{"formula": "Na2ZnSiSe4", "sg": "Pc, monoclinic", "xc": "hybrid DFT (HSE06)", "computed lowest direct bandgap [eV]": 3.28}
{"formula": "Te2SeO7", "sg": "Pnma, orthorhombic", "xc": "DFT (r2SCAN)", "optical dielectric constant": 3.88}
{"formula": "PtBe", "sg": "P213, cubic", "xc": "DFT (r2SCAN)", "formation energy from the elements [eV per atom]": -0.65}
{"formula": "SrBeSiO4", "sg": "I-4, tetragonal", "xc": "at 0 K, r2SCAN", "largest clamped electro-optic coefficient [pm/V]": 1.82, "clamped (n³r)_max [pm/V]": 8.2, "maximum clamped EO figure of merit n³r/εr (εr in the field direction) [pm/V]": 0.98}